Calculated properties

a single Ru adatom on Cu(111) with Ti in a quarter of its top layer by r2SCAN+rVV10 (remark: the added element's arrangement is assumed) -> shortest distance to an Cu atom at the transition state of the lowest-barrier hop 2.34 Å, adatom height at the transition state of the easiest hop, relative to the clean surface's outermost atom 1.52 Å, net Bader charge at the saddle point of the lowest-energy hopping path -0.59 e, unsigned Hirshfeld spin moment of the adatom in the transition state for the easiest hop 1.31 Bohr magnetons